First-principles data

1. AlN(0001), with three F for every four top Al atoms, surface Al atom (bonded to F and 3 N; 1.7 Å below the adsorbate-free surface's top heavy atom) beside intact adsorbed InMe3, coverage 1.00 per nm²: r2SCAN ΔSCF on r2SCAN+rVV10 geometries (remark: its lab check passed, but had no case like this; the slab has an unscreened polarization field; partly dissociated, with a bond stretched by over 18%; the slab's own field lowers the top's lines by roughly 0.55 eV against the substrate's; at best metastable, as a reacted form is lower; a bond of the surface opens) Al 2p3/2 CLS relative to the substrate component -0.48 eV, initial-state part of BE(Al 2p3/2) − BE(substrate Al 2p3/2) -0.87 eV
2. hydroxyl-terminated α-Al$_{2}$O$_{3}$(0001) at a bridging OH coverage of 15.3 nm⁻², surface Al atom (bonded to 5 O; 1.4 Å below the adsorbate-free surface's top heavy atom) beside intact adsorbed NbCl5, at a coverage of 0.73/nm²: r2SCAN ΔSCF on r2SCAN+rVV10 geometries (remark: its lab check passed, but had no case like this; a bond of the surface opens) Al 2p3/2 CLS relative to the substrate component 0.43 eV, initial-state part of BE(Al 2p3/2) − BE(substrate Al 2p3/2) 0.30 eV, final-state term of ΔE$_{B}$(Al 2p3/2) relative to the substrate peak 0.13 eV